r2SCAN gives the neutral point defect V(Hg) in HgTe2Zn in Pna21 (supercell size: 32 atoms, reference: pure elements) a formation energy E_f of 1.80 eV.

r2SCAN gives a (001)-oriented surface of CoNi5 in P2/m (slab thickness = 18.0 Å) a theoretical band gap of 0.00 eV.

PBEsol gives a (100)-oriented surface of NbRh2Zn in I4/mmm (slab thickness = 4.0 Å) a density of states N(E) averaged over approximately E_F ± 0.2 eV of 1.027 states/eV per atom.

WC gives the (110) surface of AuCu in Pm-3m (10.8 Å film) a theoretical band gap of 0.00 eV.

mBEEF gives the (100) surface of Co2NiAl in I-4m2 (3.6 Å film) a work function Φ of 4.71 eV.

PBEsol gives the point defect Fe(Ru) in layered perovskite O4RuSr2 in I4/mmm (1 of 5 replaced) (remark: doubtful: two programs disagree under PBEsol) a density of states N(E) averaged over approximately E_F ± 0.4 eV of 0.437 states/eV per atom, a net magnetic moment of the simulation cell (spin only) of 3.52 Bohr magnetons and a maximum local spin moment of 3.577 Bohr magnetons.

PET-MAD-S 1.6 (machine-learned potential) predicts that BaBiFMg in P4/nmm has a shear modulus (VRH average) of 21.74 GPa, a modulus of elasticity (Hill average) of 54.58 GPa, an elastic stiffness constant C11 of 78.88 GPa, an elastic stiffness constant C12 of 13.16 GPa, an elastic stiffness constant C13 of 27.14 GPa and an elastic stiffness constant C33 of 46.62 GPa.

LDA+SOC predicts that CoCrCuS4 in P222 has a magnetic moment of 0.25 μ_B/atom.

HSE03 gives a (001)-oriented surface of CuHf6Zn5 in Immm (slab thickness = 6.9 Å) a work function Φ of 4.42 eV.

EV93 gives a (010)-oriented surface of AuGaS2 in Cc (slab thickness = 12.6 Å) a theoretical minimum direct band gap of 2.006 eV.

r2SCAN predicts that a (010)-oriented surface of InN3ScY in Pmmn (slab thickness = 4.7 Å) has a surface energy γ of 1.00 J/m2.

EAM (force field) predicts that Cu2NiTi in P4/nmm (remark: doubtful: it relaxed to a cell whose proportions differ from the given one's by over 8%) has an elastic stiffness constant C11 of 114.9 GPa, an elastic stiffness constant C12 of 117.6 GPa, an elastic stiffness constant C13 of 96.81 GPa, an elastic stiffness constant C33 of 119.8 GPa and an elastic stiffness constant C44 of 76.83 GPa.

HSE06 gives a (100)-oriented surface of Pb3S4SeSn2 in I4mm (slab thickness = 8.3 Å) (remark: doubtful: the cells may differ in a second way, such as a distortion that only some of them made, so their differences needn't come from the stated change) an electron affinity of 3.19 eV.

r2SCAN predicts that the (110) surface of NiAu2Sn4 in C2/m (7.7 Å film) has a surface energy γ of 0.77 J/m2.

r2SCAN predicts that AsO8Sc2V in I-4m2 has a theoretical band gap of 3.52 eV.

PBEsol predicts that La10N2O4Se7S in Cm has a ΔE_f of -2.48 eV atom⁻¹.

PBEsol gives Co2Fe2Mn in Fmmm a mean atomic volume of 10.7 Å³ per atom.

HSE06 predicts that the point defect As(P) in CoIrLaP2 in I-4m2 (10% As doping) has a density of states N(E) averaged over approximately E_F ± 0.4 eV of 0.332 states/eV per atom.

OFR2 gives the point defect Sb(As) (next to 1 As and 3 Re) in As7Re3 in Im-3m (1 of 28 replaced) a density of states N(E) averaged over approximately E_F ± 0.4 eV of 0.471 states/eV per atom.

HSE06 gives a (110)-oriented surface of Nb3Ta5 in P4/mmm (slab thickness = 4.6 Å) a work function Φ of 4.59 eV.

HSE06 predicts that the point defect Se(O) in scheelite LuO4V (12.5% Se doping) has a c-axis length of 12.02 Å, a mean dopant–nearest-neighbour distance of 2.270 Å and a change in cell volume per atom of 16.33 %.

DD-r2SCANH gives As4Br4S3Se in Cm a theoretical band gap of 2.36 eV.

r2SCAN-L gives Mg3HfTi2Pd6 in Cmmm a mean atomic volume of 16.6 Å³ per atom.

MS1 gives a (010)-oriented surface of BiSe3Sn in P21/m (slab thickness = 6.0 Å) a density of states N(E) averaged over approximately E_F ± 0.2 eV of 0.343 states/eV per atom.

PET-OMat-S (machine-learned potential) gives a (010)-oriented surface of MoW in Amm2 (slab thickness = 6.7 Å) a surface energy γ of 3.04 J/m2.

PBEsol predicts that the neutral point defect H(i) in AlB6N7 in C2 (calculated in a cell of 56 atoms) has a net magnetic moment of the simulation cell (spin only) of 1 Bohr magnetons and a maximum local spin moment of 0.166 Bohr magnetons.

r2SCAN gives Ge2Mn in Fmmm (remark: doubtful) a mean atomic volume of 15.6 Å³ per atom.

PBEsol gives the point defect Au(Hg) in CdHgOSe in Pca21 (1 of 8 replaced) a cell parameter a of 6.645 Å, a cell parameter along the b axis of 7.924 Å, a c-axis length of 6.361 Å, a mean dopant–nearest-neighbour distance of 2.111 Å and a change in cell volume per atom of -0.993 %.

r2SCAN gives the point defect Ga(V) in A15 AuV3 in Pm-3n (1 of 24 replaced) a density of states N(E) averaged over approximately E_F ± 0.4 eV of 1.220 states/eV per atom.

SevenNet-0 (machine-learned potential) gives the neutral point defect Ru(Co) (14-fold site) in Al5Co3Ru2 in P4/mmm (supercell size: 40 atoms, reference: pure elements) a formation energy E_f of 0.05 eV.

vdW-DF2 predicts that BNbO4 in F-43m (remark: doubtful) has a hole effective mass m_h* harmonically averaged over directions of 2.069 m_e.

r2SCAN gives a (11-20)-oriented surface of BaMnO6Pt in P312 (slab thickness = 5.1 Å) an IP of 6.42 eV.